Crystal, Case, Method, Remark, Molecular ΔE_ads (negative for binding) [eV]
TiN(100) (clean surface), "bis(N,N'-diisopropylacetamidinato)manganese adsorbed on a full inhibitor layer of aniline (bound by aniline → C6H6N* + ½ H2; 4.5 per nm²), less one molecule per cell,, A = 1.78 nm² per cell", rev-vdW-DF2//r2SCAN+rVV10, not checked against measurements, -0.79